Calculated properties

surface reaction AlH$_2$(Me-amd)(ads) → AlH$_2$(ads) + Me-amd(ads) on Rh(111), Me-amd: N,N'-dimethylacetamidinate by harmonic transition-state theory on optB88-vdW//rev-vdW-DF2 (remark: the same calculation in rev-vdW-DF2 missed its lab check on barriers; a bond is so stretched that an adsorbate may be little more than its pieces) -> log10(k$_f$/s⁻¹) at 200 °C 3.0, log10(k$_f$/s⁻¹) at 300 °C 4.1, log10(k$_f$/s⁻¹) at 400 °C 5.0, common logarithm of the rate constant of the back reaction in s⁻¹ per site, at 300 °C and unit coverages 11.4
gaseous Rh(EtCp), name: (ethylcyclopentadienyl)rhodium by binary-encounter-Bethe (BEB) theory on Hartree-Fock orbitals with an ωB97M-V threshold (remark: not checked against measurements; Hartree-Fock's electronic state may differ from DFT's) -> maximum total electron-impact ionization cross section 22.6 Å², energy of the electron-impact ionisation cross-section maximum 74 eV
SrPt$_3$Al$_2$ (space group #191), after r2SCAN structural relaxation by HSE06 + Boltzmann transport with a constant mean free path (remark: not checked against measurements) -> transverse Lorentz-force magnetoresistance Δρ/ρ (mean over three axes, B × MFP = 100 T nm) 3.0 %, transverse Lorentz-force magnetoresistance Δρ/ρ (mean over three axes, B × MFP = 1000 T nm) 64 %, orbital contribution to the longitudinal magnetoresistance at Bλ = 100 T nm, averaged over x, y and z 1.7 %, orbital contribution to the longitudinal magnetoresistance at Bλ = 1000 T nm, averaged over x, y and z 26 %
amorphous In-Ga oxide (In:Ga = 3:1), In atom (bonded to 5 O; 3.92 Å from the defect) at an O vacancy holding one H (charge +1; as H on metal; the missing O was bonded to 3 In and 1 Ga; nearest metals Ga at 1.7 Å, In at 2.2 Å, In at 2.5 Å, Ga at 3.3 Å and In at 3.4 Å) by r²SCAN (remark: such values missed their lab check, which had only other elements; a learned potential made the glass; the sign means little, as η is near 1) -> nuclear quadrupole interaction constant C_Q(¹¹⁵In) 151 MHz, asymmetry η$_Q$ of the quadrupole coupling tensor 0.95